Formula & Space group & Theory & Result \\
\hline
AgIrF₅ & C2/c, #15 & DFT (r2SCAN) & electron density of states mass 9.9 m_e; effective density of conduction states at 300 K 7.8e+20 per cm³; distance to the next conduction band of its spin 0.95 eV; hole mass 4.6 m_e; hole density of states mass 11 m_e; effective density of valence states at 300 K 8.7e+20 per cm³ \\
Ca6As2PBr3 & C2/m & r²SCAN+rVV10 & electron density of states mass 1.1 m_e; effective density of conduction states at 300 K 3.1e+19 per cm³; distance to the next conduction band 0.51 eV; hole mass 1.9 m_e; hole density of states mass 2.8 m_e; effective density of valence states at 300 K 1.2e+20 per cm³ \\
RbTcF₅ & C2/c, #15 & DFT (r2SCAN) & electron density of states mass 7.5 m_e; effective density of conduction states at 300 K 5.1e+20 per cm³; distance to the next conduction band of its spin 0.31 eV; hole mass 10 m_e; hole density of states mass 9.8 m_e; effective density of valence states at 300 K 7.7e+20 per cm³ \\
NaZnVCl₆ & P3̄1c, #163 & r²SCAN+U & electron density of states mass 7.1 m_e; effective density of conduction states at 300 K 4.8e+20 per cm³; distance to the next conduction band of its spin 0.00 eV; hole mass 12 m_e; hole density of states mass 15 m_e; effective density of valence states at 300 K 1.5e+21 per cm³ \\
C₁₂H₁₄O₃ & P1̄, #2 & r²SCAN+rVV10 & electron density of states mass 6.7 m_e; effective density of conduction states at 300 K 4.3e+20 per cm³; distance to the next conduction band 0.08 eV; hole mass 7.7 m_e; hole density of states mass 8.3 m_e; effective density of valence states at 300 K 6e+20 per cm³ \\
LuHSe & P6̄m2, #187 & DFT (r2SCAN) & electron density of states mass 0.29 m_e; effective density of conduction states at 300 K 3.9e+18 per cm³; distance to the next conduction band 2.00 eV; hole mass 0.22 m_e; hole density of states mass 0.28 m_e; effective density of valence states at 300 K 3.6e+18 per cm³ \\
Mg₂CdPuO₆ & R3, #146 & DFT (r2SCAN) & electron density of states mass 27 m_e; effective density of conduction states at 300 K 3.6e+21 per cm³; distance to the next conduction band of its spin 0.00 eV; distance to the conduction bottom of the other spin 0.64 eV; hole mass 4.9 m_e; hole density of states mass 10 m_e \\
C₂₀H₈F₁₂N₂O₈Ru₂ & P1̄, #2 & r²SCAN+rVV10 & electron density of states mass 6.0 m_e; effective density of conduction states at 300 K 3.7e+20 per cm³; distance to the next conduction band of its spin 0.19 eV; hole density of states mass 16 m_e; effective density of valence states at 300 K 1.6e+21 per cm³; distance to the next valence band of its spin 0.46 eV \\
CsBa2VCl8 & P2/m & r²SCAN+U+rVV10 & electron density of states mass 4.2 m_e; effective density of conduction states at 300 K 2.2e+20 per cm³; distance to the next conduction band of its spin 1.51 eV; distance to the conduction bottom of the other spin 1.19 eV; hole mass 9.7 m_e; hole density of states mass 5.1 m_e \\
In4GaBr5 & I4/m & r²SCAN+rVV10 & electron density of states mass 1.2 m_e; effective density of conduction states at 300 K 3.5e+19 per cm³; distance to the next conduction band 0.72 eV; hole mass 0.40 m_e; hole density of states mass 0.97 m_e; effective density of valence states at 300 K 2.4e+19 per cm³ \\
CdZnSi2P4 & I-4 & DFT (r2SCAN) & electron density of states mass 0.52 m_e; effective density of conduction states at 300 K 9.5e+18 per cm³; distance to the next conduction band 0.46 eV; hole mass 0.57 m_e; hole density of states mass 0.83 m_e; effective density of valence states at 300 K 1.9e+19 per cm³ \\
CaNpF6 & Fm-3m & DFT (r2SCAN) & electron density of states mass 28 m_e; effective density of conduction states at 300 K 3.6e+21 per cm³; distance to the next conduction band of its spin 0.18 eV; distance to the conduction bottom of the other spin 0.23 eV; hole density of states mass 40 m_e; effective density of valence states at 300 K 6.4e+21 per cm³ \\